Computed values

Ga<sub>5</sub>N<sub>3</sub>P<sub>2</sub> in R3m, -1.5% biaxial strain in the (0001) plane / r²SCAN / volume 14 Å3/atom